Simulation summary

With r2SCANh, we obtain for LaNaO12Sr2Ti4 (space group #111) a calculated band gap of 3.15 eV.